Simulation summary

Compound	System	Theory	Remark	eΦ at an adsorbate coverage of 7.3 per nm² [eV]	Bader net charge per adsorbed species (mean) at 7.3/nm² [e]	eΦ at an adsorbate coverage of 9.7 per nm² [eV]	Bader net charge per adsorbed species (mean) at 9.7/nm² [e]	eΦ at an adsorbate coverage of 12.1 per nm² [eV]	Bader net charge per adsorbed species (mean) at 12.1/nm² [e]
NH-covered Si-terminated tetragonal MoSi₂(112)	1.24 nm² cell	rev-vdW-DF2	the surface itself rearranges	3.35	-1.48	3.29	-1.47	3.07	-1.49